DFT results

formula & theory & computed least direct gap [eV] \\
\hline
double perovskite EuBa$_{2}$SbO$_{6}$ & r2SCANh & 2.62 \\